Computed values

GGA-PBEsol predicts that antiperovskite Ca₃PbO (Pm3̄m, cubic) (remark: doubtful) has a longitudinal sound velocity vl (polycrystalline) of 4.753 km/s, a polycrystalline transverse sound velocity of 2.928 km/s and an elastic Debye temperature θD of 342.4 K.